Computed values

When orthorhombic HfTiGe4 (No. 38) (-1.2% equibiaxial strain in (001)) is calculated with DFT (PBEsol), the DOS near EF (about ±0.2 eV) is 0.321 states/eV per atom, the E(ε) − E(0) is 3.782 meV per atom and the mean in-plane normal stress in the tension-positive convention is -3.148 GPa. When tetragonal Sr2AlO3H (No. 107) (under 12 GPa) is calculated with r2SCAN meta-GGA, the ΔV/V0 is -8.902 %. When orthorhombic Cu2HgTiSe2Te2 (No. 42) is calculated with DFT (PBEsol), the formation enthalpy is -0.31 eV atom⁻¹. We ran PET-OMAD-S (machine-learned potential) on cubic PtAg3 (No. 221) (+1% equibiaxial strain in (111)) (remark: without LO-TO splitting) and found that its ω_max(Γ) is 183 cm⁻¹. We ran rMGGAC on ZrHf2S2Se4 (C2) and found that its theoretical bandgap energy is 1.08 eV. We ran r2SCAN meta-GGA on monoclinic Sn2SiGe5 (No. 8) (+3% biaxial (001) strain at constant perpendicular cell length) and found that its lowest optical phonon frequency at Γ (imaginary shown as negative) is 53.98 cm⁻¹. We ran r2SCAN meta-GGA on cubic Sc3GaN (No. 221) and found that its bulk modulus B0 is 119 GPa. We ran DFT (PBEsol) on rhombohedral CdGaSbSe (No. 160) (-3% equibiaxial strain in (0001)) and found that its theoretical bandgap energy is 0.00 eV. When delafossite YCuO2 (No. 166) is calculated with DSH, the theoretical bandgap energy is 4.94 eV. Experimentally, YCuO2 (phase not stated) has an optical gap of 3.5 eV. We ran HSE06 hybrid DFT on tetragonal RbKCa2P2 (No. 99) (remark: doubtful: it includes the strain energy of another functional's geometry) and found that its formation enthalpy is -0.85 eV atom⁻¹. When Ti2RuMoN2 (Imm2) is calculated with r2SCAN meta-GGA, the volume is 11.6 Å³/atom. When orthorhombic Ga2AlP2As (No. 44) (+3% equibiaxial strain in (010)) is calculated with r2SCAN meta-GGA, the lowest optical phonon frequency at Γ (imaginary shown as negative) is 96.91 cm⁻¹, the isotropic average of the lattice thermal conductivity tensor at 300 K is 32.01 W/(m K) and the direction-averaged lattice contribution to the thermal conductivity at 300 K with every element isotopically pure is 32.66 W/(m K).